Computed values

Crystal; Space group; Method; Bulk modulus K [GPa]
CaY2SbN; P4/mmm; PET-MAD-S 1.6 (machine-learned potential); 73
GaAlCdSe₃Te; P1; PBEsol; 34
Rh₂MoMg; P4/mmm; PBEsol; 180
AgYBaTe₃; Cmcm; r2SCAN; 38
Sn₃ZrO₈; Immm; r2SCAN; 208
ZnAgCu₂; Pm; r2SCAN; 130
TiHfC; Fmmm; PET-OMat-S (machine-learned potential); 182
In₂Sb₂SeSTe₄; P2/m; HSE06+D3(BJ); 45
Ti₄BN₃; Pm3̄m; r2SCAN; 264
CdZn4S4Te; R3m; PBEsol; 66
Nb3Ru4Ir; I4/mmm; PBEsol; 265
Mn₃Ti₂La; P4/mmm; MACE-MPA-0 (machine-learned potential); 70
PdRh₂Si₂; P4/mbm; SevenNet-0 (machine-learned potential); 207
GaCoMn; I4mm; PBEsol; 112
InZr₄B₂Se; P6̄m2; PBEsol; 118
MgBa₂SbO₆; Fm3̄m; vdW-DF2; 104